First-principles data

Ge_Ga defect near the interface between amorphous HfO2 and the amorphous InGa3Zn2O8 beneath it, 3.3 Å into the a-InGa3Zn2O8 from interface 1
functional: HSE06
remark: one site in one model; shallow levels aren't counted; includes a wider rearrangement of the stack
lowest-formation-energy charge state across the whole amorphous InGa3Zn2O8 band gap: 1 e

Si on Ga's site near the interface of amorphous Al2O3 on amorphous InGa3Zn2O8, 2.0 Å into the amorphous InGa3Zn2O8 from interface 1
functional: HISS
remark: one site in one model; shallow levels aren't counted
lowest-formation-energy charge state across the whole amorphous InGa3Zn2O8 band gap: 1 e